DFT results

ferroelectric orthorhombic HfO2, V_O-La_Hf complex, charge 0, spin 1/2, on the O site with 3 Hf at a mean 2.10 Å, about C1 symmetry, nucleus: Hf with 7 O at 2.02 to 2.26 Å, 3.5 Å from the atom with the most spin
functional: DD-PBE0 on HSE06 geometries
remark: hardly checked against measurements for such a metal; the electron may be partly the host's own; the orbital term is left out, and may be large; the isotropic part lacks core polarization
Hf-177 isotropic HFCC: 22.5 MHz
axial part (A∥ − A_iso)/2 of the ¹⁷⁷Hf hyperfine tensor: 0.75 MHz